Computed values

TaOAt2 (space group C2/m, monoclinic)
functional: HSE06+D3
magnetic moment per atom: 0.00 Bohr magnetons per atom